Simulation summary

## a single Mo adatom on Ta(110) under 1.5% of biaxial tension
r²SCAN+rVV10 results
shortest interatomic distance to Ta at the top of the lowest hopping barrier: 2.42 Å
h$_{TS}$ of the easiest hop (zero at the clean surface's outermost atom): 1.82 Å
Bader charge at the transition state of the lowest-barrier hop: -0.43 e
adatom spin moment magnitude (Hirshfeld) at the lowest-barrier hopping saddle point: 0.89 Bohr magnetons